First-principles data

With hybrid DFT (HSE06), we obtain for the •Si≡C3 defect near the SiO2/4H-SiC(1-100) interface (0.3 Å into the 4H-SiC from interface 2, total charge 0, reaction: Si• + H2 → Si-H + H) (remark: one path at one site in one model; this method missed its lab check) an activation barrier in the forward direction of 0.74 eV.
With transition-state theory on optB88-vdW//r2SCAN+rVV10, we obtain for (cyclopentadienyl)trimethoxohafnium adsorbed on bare Ru(0001) (1.01 nm² cell) (remark: not checked against measurements) an Arrhenius activation energy of molecular desorption at 250 °C of 2.40 eV, a base-10 logarithm of the rate constant for desorption of the intact molecule in s⁻¹ at 150 °C of -5.7, a base-10 logarithm of the rate constant for desorption of the intact molecule in s⁻¹ at 250 °C of -0.2, a base-10 logarithm of the rate constant for desorption of the intact molecule in s⁻¹ at 350 °C of 3.5 and a base-10 logarithm of the rate constant for desorption of the intact molecule in s⁻¹ at 450 °C of 6.1.
Calculations on H_i near the Si3N4/Al0.25Ga0.75N interface, both polar faces of Al0.25Ga0.75N (1.2 Å into the Al0.25Ga0.75N from interface 1, the metal face, (0001), of Al0.25Ga0.75N against Si3N4, bonded to 1 N at charge +1, bonded to 2 Al + 1 Ga at charge -1) with TASK (remark: one site in one model; the H stays a proton, with its electrons on the stack's own atoms; its depth differs with its charge; the same calculation in HSE06 missed its lab check) yield an effective Hubbard correlation energy U of the defect at charge 0 of -1.77 eV.
With HSE06//r2SCAN+rVV10, we obtain for the removal of one surface atom as H2O(g) on H/a-InGaZnO4 (5.2 atoms nm⁻² adsorbed on the clean surface) (surface unit cell of 1.16 nm²) (remark: not checked against measurements; a rebuilt layer, which a real surface needn't reach; an upper bound; one patch of a glass that a learned potential made) a removal energy of the most easily removed site found, with surface species providing any ligands of 1.46 eV.
With r2SCAN+rVV10//rev-vdW-DF2, we obtain for SiH3F* → SiH3* + F* on the Si-terminated C54-TiSi2(111) surface (remark: the same calculation in rev-vdW-DF2 missed its lab check; the saddle has no imaginary mode on a rigid slab) an activation energy from the adsorbed reactant of 0.59 eV and a TS energy vs. gas-phase reactant of 0.09 eV.
With PBE0-D3(BJ), we obtain for the gas-phase reaction Al(CH3CH(CH2)CH3)2I → Al(CH3CH(CH2)CH3)(CH3)I + CH3CHCH2 (remark: not checked against measurements) an enthalpy change for the reaction at 298 K of 91.8 kJ mol⁻¹ and an entropy of reaction at 298 K and 1 bar of 202 J/(mol K).
With r2SCAN ΔSCF on r2SCAN+rVV10 geometries, we obtain for a Pt atom (bonded to 6 C) of intact adsorbed Pt(MeCp)Me3 on adsorbate-free Ir (111) facet (adsorbate coverage of 0.98 per nm²) (remark: its lab check passed, but had no case like this; its calibration, in a metal, may not carry over; a charge-transfer final state, so the main line may lie higher; less sure for a transition metal in a compound) a Pt 4f7/2 core-level binding energy (CLBE, Fermi-level reference, aligned to one measured peak) of 73.31 eV.
Calculations on Ti(NH2)F2(ads) → TiF2(ads) + NH2(ads) on mixed-terminated (N/Ti) TiN(100) with r2SCAN+rVV10//rev-vdW-DF2 (remark: this method puts whole depositions too far uphill) yield an energy change of the surface reaction, each species adsorbed on its own of 1.07 eV.